A neutral cadmium vacancy defect (Vac(Cd)) (site 4 of 4) in MgCd2ZnO4 (magnesium cadmium zinc oxide) (Cm, #8) (32-atom cell, μi = μi(pure element)) was studied in vdW-DF2 (remark: doubtful: it includes the strain energy of another functional's geometry), where its defect formation enthalpy ΔHf equals 4.26 eV.